Calculated properties

Crystal, Space group, System, Theory, Remark, Result
luzonite Ga3AlAs4, -, "Zn_i, ordered compound, μ_i set to the pure elements", HSE06, a lower state may be missing; not checked against measurements, defect formation energy E^f for a mid-gap Fermi level 2.28 eV; most stable charge state with the Fermi level at midgap 2 e; formation energy in the +2 charge state with the Fermi level at the valence band maximum 0.61 eV
Aurivillius-phase strontium bismuth tantalum oxide, No. 36, "Ag_i, Δμ_i = 0 for all elements, relative to the elemental phases", r2SCAN with HSE06 band edges, a lower state may be missing; not checked against measurements, defect formation energy E^f for a mid-gap Fermi level 1.77 eV; most stable charge state with the Fermi level at midgap 1 e